Calculated properties

| formula | symmetry | system | theory | remark | result |
|---|---|---|---|---|---|
| a-InGaZnO4 (cooling rate 270 K/ps) | - | H atom (neighbours Zn at 1.71 Å (which has 3 O), Zn at 1.85 Å (4 O); nearest O at 2.50 and 2.57 Å) with the most spin in its sphere at interstitial H (charge 0; as H on metal; nearest metals Zn at 1.7 Å, Zn at 1.9 Å, In at 2.7 Å, Ga at 2.9 Å and Ga at 3.1 Å) | HSE06 on r²SCAN geometries | a learned potential made the glass; the structure isn't a minimum in HSE06; this form is never the stable one in HSE06 | isotropic ¹H hyperfine coupling 777 MHz; principal ¹H hyperfine value (smallest in size) 773 MHz; principal ¹H hyperfine value (middle in size) 776 MHz; principal ¹H hyperfine value (largest in size) 780 MHz |
| La3HfSb5 | P6_3/mcm | r2SCAN-optimized geometry | PBEsol | without dispersion, so weakly bound layers or chains may lie too far apart | mean Fermi velocity 6.82 ×10⁵ m/s |
| adsorbed AlH2(N(CH3)2) on Al3Ti(110) with Al termination | - | - | r²SCAN+rVV10//rev-vdW-DF2 | the same calculation in rev-vdW-DF2 missed its lab check on binding energies; some starts fell apart, so it may be short-lived | harmonic free energy of adsorption at 10 Pa (200 °C) -1.13 eV; harmonic free energy of adsorption at 10 Pa (300 °C) -0.85 eV; harmonic free energy of adsorption at 10 Pa (400 °C) -0.58 eV |
| α-Al2O3(0001) following HBr adsorption on the bare surface to θ = 7.3 nm⁻² | - | surface unit cell of 1.37 nm² | HSE06//r²SCAN+rVV10 | a rebuilt layer, which a real surface needn't reach | shift of the vacuum level from the unmodified surface (against the potential deep in the slab) 2.42 eV |
| OH-covered monoclinic HfO2(-111) (2.3 terminal OH nm⁻², 2.3 bridging OH nm⁻²) | - | band of the O-H stretch of OH bonded to two Hf (one mode per cell) at the reacting site after the step O-H* + HfCl4 → O-HfCl3* + HCl, 1.3 nm² supercell | r²SCAN+rVV10 | the product may have lower forms | mean length of the stretching bonds 0.962 Å; Cartesian force constant between the bond's two atoms (along the bond) 48.8 eV/Å² |
| gas-phase reaction Al(N(CH3)2)2Cl → Al(N(CH3)2)(CH3N)Cl + CH3 | - | - | ωB97M-V//PBE0-D3(BJ) | not checked against measurements | reaction enthalpy at 298 K 364.1 kJ/mol |
| single gas-phase pair of neutral F and Co atoms | - | lowest state found, impact parameter b = 0, vs. Ecm | scalar-relativistic MP2 | not checked against measurements | distance of closest approach (at 1 eV) 1.291 Å; distance of closest approach (at 3 eV) 1.247 Å; distance of closest approach (at 10 eV) 1.143 Å; distance of closest approach (at 30 eV) 0.985 Å; distance of closest approach (at 100 eV) 0.762 Å; distance of closest approach (at 300 eV) 0.567 Å |
| gas-phase reaction SiCl4(NHMe2) → SiCl4 + HNMe2 | - | - | ωB97M(2)//PBE0-D3(BJ) | not checked against measurements | bond dissociation enthalpy at 298 K 19.9 kJ/mol |
| GaN(10-10) clean surface | - | neutral Zn atom on Ga's site, surface cell area 1.32 nm² | r²SCAN+rVV10 | a carrier lies partly on the slab's underside | mean length of the Zn atom's bonds to the host (in the top atomic layer) 1.93 Å; mean length of the Zn atom's bonds to the host (in the second atomic layer) 1.98 Å; mean length of the Zn atom's bonds to the host (in the third atomic layer) 2.03 Å; mean length of the Zn atom's bonds to the host (in the fourth atomic layer) 2.01 Å; mean length of the Zn atom's bonds to the host (in the sixth atomic layer) 2.01 Å |
| single gas-phase pair of neutral Cd atoms | - | lowest-energy state found, separate α and β spatial orbitals | scalar-relativistic CCSD(T) | unlike r2SCAN's | net number of unpaired spins (1.5 Å apart) 0.00 |
| organosilicate glass (SiCOH) with 25% of its bridges as Si-CH2-Si (Si32C16O48H32 model) | - | reaction Si-C + H2O → Si-OH + H-C of one molecule with one Si-C bond, unreacted molecule beside one 1.84 Å bond chosen for a low-energy saddle point, where the attacked Si has 2 O and 2 C neighbours and the leaving C has 2 H and 2 Si, its other bonds lying at 105°, 113° and 122° to this one | r²SCAN+rVV10 | the glass is a bond-switching model | distance from the attacked Si to the leaving C 1.84 Å; distance from the attacked Si to the molecule's O 3.55 Å; distance from the molecule's O to the transferred H 0.97 Å; distance from the leaving C to the transferred H 3.74 Å |
| gas-phase electron-impact dissociative ionization e + NbBr5 → NbBr4⁺ + Br + 2e | - | - | PBE0-D3(BJ)//ωB97X-D3(BJ) | not checked against measurements | thermochemical threshold energy at 0 K 9.66 eV |